Compound  Symmetry  Functional  DOS within ~0.4 eV of E$_F$ [states/eV per atom]
ordered In$_{0.25}$Ga$_{0.5}$Al$_{0.25}$As  #12  v2-sregTM  0.364